Cl/NH-terminated β-Si3N4(0001) (6.0 Cl/nm², 6.0 NH/nm²), etch step (*N)2SiCl2 + HCl(g) → (*N)SiCl3 + *NH (HCl breaking the Si-N back bond; once the site has reacted with 1 HCl; the site also has a dative bond to *NH2), 1.50 nm² supercell; r2SCAN+rVV10 (remark: other bonds change too; the saddle covers only a later part of the step; charges from the smooth valence density); Bader charge of the reacting N atom at the transition state -2.19 e; Bader charge of the reacting Si atom at the transition state 2.92 e; Bader charge of the reacting Cl atom at the transition state -0.43 e; Bader charge of the reacting H atom at the transition state 0.37 e